First-principles data

compound, system, functional, remark, ⁷¹Ga quadrupolar coupling constant C_Q [MHz]
amorphous In-Ga-Zn-O (In:Ga:Zn = 1:3:6), "Ga atom (bonded to 4 O at 1.81 to 1.87 Å), defect-free, melt-quenched sample 4", HSE06 on r2SCAN geometries, such values missed their lab check; a learned potential made the glass, 6.8
low-density a-InGaZnO4 model with ρ = 4.75 g·cm⁻³, "Ga atom (bonded to 4 O; 3.94 Å from the defect) at an O vacancy holding two H (charge 0; as two H on metals; the missing O was bonded to 1 Ga and 2 Zn; nearest metals Ga at 1.8 Å, Zn at 2.0 Å, Zn at 2.8 Å, In at 2.9 Å and Ga at 3.7 Å)", LAK on r2SCAN geometries, such values missed their lab check; a learned potential made the glass, 29.7
amorphous Ga2O3, "Ga atom (bonded to 5 O; 2.44 Å from the defect) at interstitial H (charge +1; as a hydroxyl; nearest metals Ga at 2.4 Å, Ga at 2.5 Å, Ga at 3.0 Å, Ga at 3.3 Å and Ga at 3.4 Å)", LAK on r2SCAN geometries, such values missed their lab check; a learned potential made the glass, 11.9
a-GaZnO (Ga:Zn = 2:1), "Ga atom (bonded to 4 O; 3.02 Å from the defect) at an O vacancy (charge +2; the missing O was bonded to 2 Ga and 1 Zn; nearest metals Zn at 2.6 Å, Ga at 2.9 Å, Ga at 3.0 Å, Ga at 3.1 Å and Ga at 3.2 Å)", HSE06 on r2SCAN geometries, such values missed their lab check; a learned potential made the glass, 23.4